DFT (PBEsol) predicts that monoclinic La2Rh2In3 in C2/m, no. 12 has a mean atomic volume of 22.6 A^3/atom.
GFN1-xTB (tight binding) predicts that NiAs-type niobium monosulfide in P63/mmc, no. 194 has a near-Fermi-level density of states (DOS, window half-width ≈ 0.4 eV) of 1.747 states/eV per atom.
hybrid DFT (HSE06) predicts that a neutral vacant Pt site (VPt) (site 1 of 5) in tetragonal RuPt14Pd in P4/mmm, no. 123 (32-atom cell) has a near-Fermi-level density of states (DOS, window half-width ≈ 0.4 eV) of 1.028 states/eV per atom.
hybrid DFT (HSE06) gives As substituting for N in pyrite-type PdN2 in Pa-3 (1 in 32) (remark: doubtful: it includes the strain energy of another functional's geometry) a substitutional energy of -0.07 eV.
DFT (r2SCAN) predicts that orthorhombic In3GaAs4 in Amm2, no. 38 has a heat of formation of -0.32 eV per atom.
DFT (PBEsol) predicts that W substituting for Hf in Hf2InN in P63/mmc (1 in 16) has a substitutional energy of 2.63 eV.
DFT (PBEsol) predicts that a neutral In vacancy in IrCuIn4 in Fmmm (24-atom cell) has a near-Fermi-level density of states (DOS, window half-width ≈ 0.4 eV) of 0.466 states/eV per atom.
hybrid DFT (HSE06) predicts that the (10-10) facet of rhombohedral Ti3W3Al2 in R32, no. 155 (8.2 Å film) has an electron work function of 4.02 eV.
DFT (PBEsol) gives the (100) facet of tetragonal Rb4OBr2 in I4/mmm, no. 139 (10.8 Å film) a CBM depth below vacuum of 1.58 eV.
r2SCAN+SOC predicts that a neutral As-on-Si antisite defect (AsSi) (site 1 of 2) in tetragonal La8Si5As in I-4, no. 82 (28-atom cell) has a near-Fermi-level density of states (DOS, window half-width ≈ 0.4 eV) of 0.664 states/eV per atom.
PET-OMAD-S (machine-learned potential) gives the (100) facet of orthorhombic ZrSbSe in Immm, no. 71 (7.5 Å film) an E_surf of 1.08 J m-2.
DFT (PBEsol) gives Rh substituting for Pd in B2 PdCu in Pm-3m (1 in 16) (remark: doubtful: the average over energy may be far from the value at the Fermi level itself, and can even change the other way) a near-Fermi-level density of states (DOS, window half-width ≈ 0.4 eV) of 1.128 states/eV per atom.